Simulation summary

Al8Ir (space group I4/mmm), P = 5 GPa | PET-OMat-S (machine-learned potential) | average volume per atom 14.9 A^3/atom
PSe2 (space group R-3m) | r²SCAN+D3(BJ) | average volume per atom 21.2 A^3/atom
MgHg2SSe2 (space group Cmc21) | PET-MAD-S 1.6 (machine-learned potential) | average volume per atom 27.3 A^3/atom
Ru6Ti2C (space group Fm-3m) | PET-MAD-S 1.6 (machine-learned potential) | average volume per atom 13.3 A^3/atom
O (space group Cmcm) | r²SCAN+D3(BJ) | average volume per atom 12.0 A^3/atom
Al3NiRu2 (space group P4/mmm), +0.8% axial strain in the [001] direction | DFT (r2SCAN) | average volume per atom 12.9 A^3/atom
Pb3GeO8 (space group P2), under biaxial strain of -4.5% in the (001) plane | DFT-PBEsol | average volume per atom 12.0 A^3/atom
MoCr6Nb (space group P4/mmm) | PET-OMat-S (machine-learned potential) | average volume per atom 13.0 A^3/atom
TiWO4 (space group I41md), under biaxial strain of +2.4% in the (001) plane | DFT (r2SCAN) | average volume per atom 11.2 A^3/atom
CoCrTe (space group Cmcm), P = 4 GPa | rVV10 | average volume per atom 17.6 A^3/atom
CuRbF6 (space group R-3) | B1WC | average volume per atom 15.3 A^3/atom
SnPt3S8 (space group P-3m1) | r²SCAN+D3(BJ) | average volume per atom 19.6 A^3/atom
La2SnI2 (space group R-3m) | HSE06+D3 | average volume per atom 40.8 A^3/atom
Ta7Co6 (space group R-3m), at 6 GPa | DFT (r2SCAN) | average volume per atom 13.8 A^3/atom
Hf2V (space group C2/m) | PET-OMat-S (machine-learned potential) | average volume per atom 19.4 A^3/atom
Cd7Al (space group Fm-3m) | DFT-PBEsol | average volume per atom 20.6 A^3/atom